Simulation summary

According to r2SCAN, a Zn atom (bonded to 3 O; to 4 O without the defect; 2.57 Å from the defect) at an O vacancy holding one H (charge -1; as H on metal; the missing O was bonded to 1 Ga and 2 Zn; nearest metals Ga at 1.8 Å, Zn at 2.1 Å, Zn at 2.6 Å, In at 2.9 Å and Ga at 3.1 Å) in amorphous InGaZnO4 of low density (5.53 g/cm³) (remark: such values missed their lab check; a learned potential made the glass; the structure isn't a minimum in HSE06; it may ionize in a larger cell; metals trap two of the electrons, and in HSE06 such forms are almost never as stable as charge +1; includes a lasting rearrangement of the glass) has a ⁶⁷Zn quadrupole coupling C_Q (eQV_zz/h) of 49.4 MHz and a quadrupolar asymmetry of 0.62. According to LAK on r2SCAN geometries, a Zn atom (bonded to 5 O at 2.00 to 2.19 Å) in amorphous In-Ga-Zn-O (In:Ga:Zn = 4:2:3) (pristine, quenched model 1) (remark: such values missed their lab check; a learned potential made the glass) has a ⁶⁷Zn quadrupole coupling C_Q (eQV_zz/h) of 18.4 MHz. At the r2SCAN level, a Zn atom (bonded to 4 O at 1.90 to 2.42 Å) in amorphous In-Ga-Zn-O (In:Ga:Zn = 5:1:6) (pristine, quenched model 3) (remark: such values missed their lab check; a learned potential made the glass) shows a ⁶⁷Zn quadrupole coupling C_Q (eQV_zz/h) of 42.6 MHz and a quadrupolar asymmetry of 0.18. According to LAK on r2SCAN geometries, a Zn atom (bonded to 4 O; 3.87 Å from the defect) at an O vacancy holding two H (charge 0; as two H on metals; the missing O was bonded to 1 Ga and 3 Zn; nearest metals Ga at 1.9 Å, Zn at 2.0 Å, Zn at 2.0 Å, Zn at 2.3 Å and Ga at 3.4 Å) in amorphous In-Ga-Zn oxide (In:Ga:Zn = 1:3:6) (remark: such values missed their lab check; a learned potential made the glass) has a ⁶⁷Zn quadrupole coupling C_Q (eQV_zz/h) of 19.9 MHz. At the LAK on r2SCAN geometries level, a Zn atom (bonded to 4 O; to 5 O without the defect; 2.59 Å from the defect) at interstitial H (charge -1; as a hydroxyl; nearest metals Zn at 2.4 Å, Zn at 2.6 Å, Zn at 2.6 Å, Ga at 2.7 Å and In at 2.7 Å) in amorphous In-Ga-Zn-O (In:Ga:Zn = 1:1:4) (remark: such values missed their lab check; a learned potential made the glass; the structure isn't a minimum in HSE06; it may ionize in a larger cell; metals trap two of the electrons, and in HSE06 such forms are almost never as stable as charge +1) shows a ⁶⁷Zn quadrupole coupling C_Q (eQV_zz/h) of 28.7 MHz. According to HSE06 on r2SCAN geometries, a Zn atom (bonded to 3 O; to 4 O without the defect; 2.25 Å from the defect) at an O vacancy holding one H (charge -1; as H on metal; the missing O was bonded to 3 In and 1 Zn; nearest metals In at 1.7 Å, Zn at 2.0 Å, Zn at 2.2 Å, Zn at 2.7 Å and Zn at 3.0 Å) in non-crystalline In-Zn oxide of metal composition In:Zn = 1:3 (remark: such values missed their lab check; a learned potential made the glass; it may ionize in a larger cell; metals trap two of the electrons, and in HSE06 such forms are almost never as stable as charge +1) has a ⁶⁷Zn quadrupole coupling C_Q (eQV_zz/h) of 47.1 MHz. At the HSE06 on r2SCAN geometries level, a Zn atom (bonded to 4 O; 3.56 Å from the defect) at an O vacancy (charge +2; the missing O was bonded to 1 Ga and 2 Zn; nearest metals Zn at 2.4 Å, Zn at 2.5 Å, Ga at 3.0 Å, Zn at 3.6 Å and Zn at 3.6 Å) in amorphous In-Ga-Zn-O (In:Ga:Zn = 1:1:2) (remark: such values missed their lab check; a learned potential made the glass) shows a ⁶⁷Zn quadrupole coupling C_Q (eQV_zz/h) of 25.4 MHz. According to LAK on r2SCAN geometries, a Zn atom (with a share of the trapped electrons; neighbours O at 1.96 and 2.01 Å; nearest metal Zn at 2.53 Å; 1.6 Å from the defect) at an O vacancy (charge 0; the missing O was bonded to 4 Zn; nearest metals Zn at 1.5 Å, Zn at 1.6 Å, Zn at 2.3 Å, Zn at 2.4 Å and Zn at 3.6 Å) in non-crystalline Ga-Zn oxide of metal composition Ga:Zn = 1:5 (remark: such values missed their lab check; a learned potential made the glass) has a ⁶⁷Zn quadrupole coupling C_Q (eQV_zz/h) of 40.6 MHz and a quadrupolar asymmetry of 0.68.